Calculations on Sr₂AuCoSi₂ in P4̄m2, no. 115 with HSE12s (remark: not the ground state) yield a calculated band gap E_g of 0.00 eV.

Calculations on MgCdO₂ in R3m, no. 160 (ε_biax = +1.2% in the (0001) plane) with PBEsol yield a lowest zone-center optical phonon frequency (negative if imaginary) of 87.97 cm⁻¹, a mean phonon thermal conductivity κ_ph at a temperature of 300 K of 21.08 W/mK, a lattice contribution to the thermal conductivity normal to the c axis at 300 K of 24.76 W/mK and a direction-averaged lattice contribution to the thermal conductivity at 300 K with every element isotopically pure of 22.42 W/mK.